{"compound": "surface reaction WOCl4_ads → WOCl3_ads + Cl_ads on single-crystal W(110)", "method": "rev-vdW-DF2", "remark": "this method missed its lab check; it probably has a faster way to split; no saddle, as the path falls straight to the products; the top lies below the separated reactants or products", "barrier along the proposed path, relative to the adsorbed reactant [eV]": -0.03, "barrier along the proposed path, relative to the gas-phase reactant [eV]": -4.77}
{"compound": "reaction Mo((CH3)3CN)2(N(CH3)2)2* → Mo((CH3)3CN)2(N(CH3)2)* + N(CH3)2* on Mo(110) precovered with 1.1 (CH3)3CN per nm²", "system": "surface cell area 1.75 nm²", "method": "r2SCAN+rVV10//rev-vdW-DF2", "remark": "the same calculation in rev-vdW-DF2 missed its lab check on clean surfaces' barriers; an adsorbed state may be short-lived; the barrier may be far too high, as the top wasn't joined to the reactant; no saddle, as the path falls straight to the products", "barrier along the proposed path, relative to the adsorbed reactant [eV]": 0.44}
{"compound": "reaction Al(C2H5)(Cp)* → Al(C2H5)* + (Cp)* on Al-terminated γ-TiAl(110)", "method": "optB88-vdW//rev-vdW-DF2", "remark": "the same calculation in rev-vdW-DF2 missed its lab check; no saddle was found on the path", "barrier along the proposed path, relative to the adsorbed reactant [eV]": 0.09}
{"compound": "the reaction SiClOC(CH3)(CHC(CH3)(O))* → acac* + SiCl* on Ru/Si-terminated CsCl-type RuSi(110)", "system": "acac: acetylacetonate", "method": "r2SCAN+rVV10//rev-vdW-DF2", "remark": "the same calculation in rev-vdW-DF2 missed its lab check; no saddle was found on the path", "barrier along the proposed path, relative to the adsorbed reactant [eV]": 0.69}
{"compound": "the reaction Al(C2H5)2I* → Al(C2H5)2* + I* on Al/Sc-terminated Al3Sc(111)", "method": "optB88-vdW//rev-vdW-DF2", "remark": "the same calculation in rev-vdW-DF2 missed its lab check; an adsorbate has partly split; no saddle, as the path falls straight to the products", "barrier along the proposed path, relative to the adsorbed reactant [eV]": 0.05}
{"compound": "adsorbed-state dissociation Al(CH3CH(CH2)CH3)F2* → AlF2* + CH3CH(CH2)CH3* on CoAl(110) terminated by both Al and Co", "method": "r2SCAN+rVV10//rev-vdW-DF2", "remark": "the same calculation in rev-vdW-DF2 missed its lab check; an earlier saddle may be higher; no saddle was found on the path; the slab's lower magnetic state isn't used; the top lies below the separated reactants or products", "barrier along the proposed path, relative to the adsorbed reactant [eV]": -0.10, "barrier along the proposed path, relative to the gas-phase reactant [eV]": -2.16}
{"compound": "surface reaction CF2O_ads → CFO_ads + F_ads on single-crystal Rh(111)", "method": "rev-vdW-DF2", "remark": "this method missed its lab check; no saddle was found on the path", "barrier along the proposed path, relative to the adsorbed reactant [eV]": 0.12, "barrier along the proposed path, relative to the gas-phase reactant [eV]": -0.45}
{"compound": "surface reaction Hf(NH)Cl(ads) → Hf(HCl)N(ads) on HfN(100) with Hf/N termination", "method": "RPBE//rev-vdW-DF2", "remark": "the program warned about an electronic state; probably too high; no saddle, and the path may rise further; a reactant or product has no intact minimum", "barrier along the proposed path, relative to the adsorbed reactant [eV]": 2.98}
{"compound": "transfer of CH3CH(CH2)CH3 from adsorbed Al(CH3CH(CH2)CH3)Cl to the Al-terminated Al3Ta(110) surface leaving adsorbed AlCl", "method": "rev-vdW-DF2", "remark": "this method missed its lab check; no saddle, and the path may rise further; the top lies below the separated reactants or products", "barrier along the proposed path, relative to the adsorbed reactant [eV]": 0.62}
{"compound": "dissociation of MoO2* into MoO* and O* on the Si-terminated (112) surface of tetragonal MoSi2 precovered with 16.9 Si/nm²", "system": "surface cell area 1.24 nm²", "method": "optB88-vdW//rev-vdW-DF2", "remark": "the same calculation in rev-vdW-DF2 missed its lab check on clean surfaces' barriers; the surface itself rearranges; the layer rearranges into a lower form than its reference; the layer has a lower arrangement that the search missed; the barrier may be far too high, as the path may not begin at the reactant's lowest pose; counts from the reactant's rearranged layer; no saddle was found on the path", "barrier along the proposed path, relative to the adsorbed reactant [eV]": 1.31, "E_max(proposed path) − E(separately adsorbed products) [eV]": 1.28}
{"compound": "Al(C2H5)(CH3)* → Al(C2H5)* + CH3* on Al-terminated Al3Ti(110)", "method": "optB88-vdW//rev-vdW-DF2", "remark": "the same calculation in rev-vdW-DF2 missed its lab check; no saddle, as the path falls straight to the products; the top lies below the separated reactants or products", "barrier along the proposed path, relative to the adsorbed reactant [eV]": 0.07}
{"compound": "surface reaction SiCl3* → SiCl2* + Cl* on the Si-terminated MnP-type RhSi(011) surface (axes b < a < c)", "method": "r2SCAN+rVV10//rev-vdW-DF2", "remark": "the same calculation in rev-vdW-DF2 missed its lab check; no saddle, as the path falls straight to the products; the top lies below the separated reactants or products", "barrier along the proposed path, relative to the adsorbed reactant [eV]": -0.05}
{"compound": "reaction Al(CH3CH(CH2)CH3)3* → Al(CH3CH(CH2)CH3)2* + CH3CH(CH2)CH3* on Al-terminated θ-CuAl2(001) precovered with 15.9 Al per nm²", "system": "surface cell area 1.83 nm²", "method": "RPBE//rev-vdW-DF2", "remark": "the surface itself rearranges; a bond is so stretched that an adsorbate may be little more than its pieces; an adsorbed state may be short-lived; no saddle was found on the path; the reactant is unbound in this method, so this means little; the top lies below the separated reactants or products", "barrier along the proposed path, relative to the adsorbed reactant [eV]": -0.05}
{"compound": "the reaction SiF2I* → SiFI* + F* on Co/Si-terminated CoSi(100)", "method": "r2SCAN+rVV10//rev-vdW-DF2", "remark": "the same calculation in rev-vdW-DF2 missed its lab check; no saddle was found on the path; the slab's lower magnetic state isn't used", "barrier along the proposed path, relative to the adsorbed reactant [eV]": 0.61}
{"compound": "detachment of the CCHCHCHCH ring from Ni(cyclo[CCHCHCHCH])(CH2CHCH2)* on Ni(111), with the ring and Ni(CH2CHCH2) both remaining adsorbed", "method": "rev-vdW-DF2", "remark": "this method missed its lab check; no saddle, and the path may rise further; the top lies below the separated reactants or products", "barrier along the proposed path, relative to the adsorbed reactant [eV]": 0.84}
{"compound": "reaction Ti(CH3CH(CH3)O)4(NH3)* → Ti(CH3CH(CH3)O)4* + NH3* on N/Ti-terminated TiN(100)", "method": "r2SCAN+rVV10//rev-vdW-DF2", "remark": "the same calculation in rev-vdW-DF2 missed its lab check; no saddle was found on the path", "barrier along the proposed path, relative to the adsorbed reactant [eV]": 0.47}